With r2SCAN+U, we obtain for CoKO2 (Pna2_1, no. 33) a maximum on-site magnetic moment of 2.71 μ_B, a net magnetization of 0.00 T and a min(E_non-FM) − EFM of -244.2 meV per magnetic atom.
Calculations on AuNaS2 (C2/m, no. 12) with HSE06 hybrid DFT yield a computed Eg (direct) of 2.10 eV, a D_calc of 5.08 g/cm³ and an energy above the convex hull of competing phases of 29 meV atom⁻¹.
Calculations on tetragonal EuO3Ti with DFT (PBE) yield an enthalpy of formation of -3.16 eV/atom.
With r2SCAN+rVV10, we obtain for Bi3Pt2Sn (Pm, no. 6) a net spin moment of 0.00 μ_B/atom.
Calculations on BiFO2Pb (C2/m, no. 12) with r2SCAN meta-GGA yield a D_calc of 8.81 g/cm³ and an energy of cohesion of 3.99 eV/atom.
Calculations on As4Mn5Na2 (R-3m, no. 166) with r2SCAN meta-GGA yield a D_calc of 4.62 g/cm³ and an energy of cohesion of 3.17 eV/atom.
With r2SCAN meta-GGA, we obtain for Co2Si3Y2Zn (Amm2, no. 38) a rigidity modulus of 90 GPa and a Young's modulus of 219 GPa.
Calculations on GaHfTaO6 (P312) with HSE06 hybrid DFT yield a computed band gap of 5.10 eV.
With r2SCAN meta-GGA, we obtain for AlCrZr (Cmcm, no. 63) a net spin moment of 0.00 μ_B/atom.
With r2SCAN meta-GGA, we obtain for BiPbRh4Sb2 (Pm, no. 6) a D_calc of 11.28 g/cm³, an energy of cohesion of 4.37 eV/atom and a density of states at the Fermi level of 0.42 per eV per atom.
With DFT (PBE), we obtain for AgF8Ru (C2, no. 5) a net spin moment of 0.00 μ_B/atom.
With DFT (PBE), we obtain for half-Heusler AlGeLi a computed Eg (direct) of 1.22 eV.